Computed values

According to r2SCAN ΔSCF on r2SCAN+rVV10 geometries, a Mo atom (bonded to 4 N, and to 2 Mo of the surface) of intact adsorbed Mo(NtBu)2(NMe2)2 on clean Mo(110) (surface concentration Γ = 0.65 nm⁻²) (remark: its lab check passed, but had no case like this; at best metastable, as a reacted form is lower; less sure for a transition metal in a compound) has an EB(Mo 3d5/2) (EF = 0, calibrated to one experimental line) of 228.27 eV, a Mo 3d5/2 core-level shift with respect to the substrate line of 0.37 eV, an initial-state contribution to the Mo 3d5/2 core-level shift relative to the substrate peak of 0.51 eV and a final-state contribution to the Mo 3d5/2 core-level shift relative to the substrate peak of -0.14 eV.